DFT results

crystal; space group; system; functional; remark; surface energy γ [J/m^2]
hexagonal GaHf₂C; P6₃/mmc, no. 194; (11-20) facet, 4.9 Å film; PET-OMat-S (machine-learned potential); -; 2.14
orthorhombic Sn₂Au₂CuAg; Cmme, no. 67; (010) facet, 13.3 Å film; PBEsol; -; 0.81
tetragonal Ir₂CaSiGe; P4/nmm, no. 129; (100) facet, 6.2 Å film; r2SCAN; -; 1.42
rhombohedral GaIn₃P₂Sb₂; R3m, no. 160; (11-20) facet, 6.5 Å film; HSE06; doubtful: it includes the strain energy of another functional's geometry; 0.54
hexagonal RuBe₂; P6₃/mmc, no. 194; (10-10) facet, 7.5 Å film; HSE03; doubtful: it includes the strain energy of another functional's geometry; 3.06
tetragonal ScMg₄Se₅; I4/mmm, no. 139; (100) facet, 5.8 Å film; r2SCAN; -; 0.92
CsCaSbBr6; P312; (11-20) surface, 11.0 Å film; r²SCAN+SOC; doubtful: it includes the strain energy of another functional's geometry; 0.18
orthorhombic Zn₅Pt₆Mn; Cmmm, no. 65; (010) facet, 18.1 Å film; MACE-MPA-0 (machine-learned potential); not the ground state; 1.39
monoclinic Pd₅Te; C2/m, no. 12; (010) facet, 7.9 Å film; HSE06; doubtful: it includes the strain energy of another functional's geometry; 1.34
tetragonal MgCa₄; P-42₁c, no. 114; (001) facet, 11.5 Å film; HISS; doubtful: it includes the strain energy of another functional's geometry; 0.57
Pd8AuSn2; C2/m; (110) surface, 7.8 Å film; PET-OMAD-S (machine-learned potential); -; 1.54
monoclinic SnAuSbTe₃; P2₁/m, no. 11; (010) facet, 8.6 Å film; r2SCAN; doubtful: it includes the strain energy of another functional's geometry; 0.15
YZr3C2S2; P3m1; (11-20) surface, 5.2 Å film; PET-MAD-S 1.6 (machine-learned potential); -; 2.13
Ag4SnSb; P4/mmm; (110) surface, 10.5 Å film; PET-OMAD-S (machine-learned potential); -; 0.46
tetragonal CoMoVTi; P4mm, no. 99; (110) facet, 8.5 Å film; PBEsol; -; 2.51
orthorhombic Zr₃As₂; Pnma, no. 62; (001) facet, 10.1 Å film; SevenNet-l3i5 (machine-learned potential); -; 1.56
orthorhombic RuTi₃; Immm, no. 71; (010) facet, 6.7 Å film; r²SCAN+rVV10; -; 2.51
L12 Rh₃Ta; Pm-3m, no. 221; (111) facet, 8.9 Å film; optB88-vdW; doubtful: it includes the strain energy of another functional's geometry; 2.65
rhombohedral SnSi₃CGe₃; R3m, no. 160; (11-20) facet, 9.6 Å film; PBEsol; -; 1.19
trigonal AlCo₂Ge₂; P-3m1, no. 164; (0001) facet, 4.7 Å film; PET-OMat-S (machine-learned potential); -; 0.89
tetragonal Zn₂AgY₃; P4/mmm, no. 123; (110) facet, 7.5 Å film; r2SCAN; -; 1.16
tetragonal Pd₃Pt; I4/mmm, no. 139; (100) facet, 5.8 Å film; r²SCAN+SOC; -; 1.83
trigonal Zn₂Au₂MgBa; P-3m1, no. 164; (10-10) facet, 11.7 Å film; PET-OMAD-S (machine-learned potential); -; 0.94
orthorhombic Zn₆Cu₅; Immm, no. 71; (010) facet, 9.4 Å film; PBEsol; -; 1.51
hexagonal AgPd; P-6m2, no. 187; (11-20) facet, 7.0 Å film; optB88-vdW; doubtful: it includes the strain energy of another functional's geometry; 1.46
orthorhombic ZnMg₂S₂Se; Cmc2₁, no. 36; (110) facet, 6.0 Å film; HSE06; -; 0.47
rhombohedral CsICl₆; R-3m, no. 166; (11-20) facet, 15.0 Å film; LDA; -; 0.10
monoclinic BiRuAs; P2₁/c, no. 14; (001) facet, 9.0 Å film; vdW-DF2; doubtful: it includes the strain energy of another functional's geometry; 0.75
tetragonal InAu₃Sb₂; I4/mmm, no. 139; (110) facet, 11.2 Å film; r²SCAN+SOC; doubtful: it includes the strain energy of another functional's geometry; 0.48
orthorhombic Ti₂BN; Cmcm, no. 63; (100) facet, 7.8 Å film; N12; doubtful: it includes the strain energy of another functional's geometry; 3.14
ilmenite SnZnO₃; -; (10-11) facet, 8.7 Å film; SevenNet-l3i5 (machine-learned potential); -; 1.47
orthorhombic GaInAg₂Sr; Imm2, no. 44; (010) facet, 4.5 Å film; r2SCAN; -; 0.81